* O-deficient site (V_O) with added F close to the a-La₂O₃/a-SiO₂ interface, 0.5 Å into the amorphous La2O3 from interface 1: r²SCAN (remark: one site in one model; not checked against measurements) E_reaction (passivation, F₂ reservoir) at EF = E_midgap of amorphous La₂O₃, negative for exothermic -5.73 eV, reaction energy of passivation by HF with release of 1/2 H₂, Fermi level at midgap of amorphous La₂O₃ (negative = exothermic) -2.92 eV
* V_N–F complex near the Al₂O₃/GaN(0001) interface, 0.9 Å into the GaN from interface 2, the N face, (000-1), of GaN against Al2O3: r²SCAN (remark: one site in one model; not checked against measurements) final-minus-initial energy of the passivation reaction, exchanging atoms with molecular F₂, at EF = Ev + Eg/2 of GaN -4.64 eV, reaction energy for defect + HF → passivated defect + 1/2 H₂ (negative if exothermic), Fermi level at midgap of GaN -1.82 eV